Computed values

Task: estimate the r²SCAN result for S at the Σ11 [1-10] symmetric tilt grain boundary with (113) boundary plane in fcc Ir (substituting for Ir, 8.16 solute atoms per nm²).
Answer: shortest S-Ir distance 2.28 Å, shortest S-S distance 2.72 Å, Bader charge of the S solute -0.23 e and expansion normal to the boundary, relative to the clean one 0.11 Å